Simulation summary

formula, symmetry, system, functional, remark, ΔH_f [eV atom⁻¹]
rhombohedral Hf3S2SeTe3, #146, "2D slab, 1 layer", PET-MAD-S 1.6 (machine-learned potential), doubtful: it includes the strain energy of another functional's geometry, -1.33